| crystal | symmetry | method | result |
|---|---|---|---|
| C13H9ClO4 | P2_1 | r²SCAN+rVV10 shifted to the HSE06 gap | refractive index n (λ → ∞) 1.91; optical permittivity ε_opt 3.65; optical constant n at 589 nm 2.05; long-wavelength refractive-index anisotropy 0.296; birefringence value (Δn) at λ = 589 nm 0.430; Abbe number V_d 6.3 |
| Tl3Mn2USe6 | C2/m | r²SCAN+rVV10 shifted to the HSE06 gap | refractive index n (λ → ∞) 3.24; optical permittivity ε_opt 10.5; optical constant n at 589 nm 2.97; long-wavelength refractive-index anisotropy 0.167; birefringence value (Δn) at λ = 589 nm 0.841; direct optical absorption onset E_onset at 1 μm⁻¹ 1.37 eV |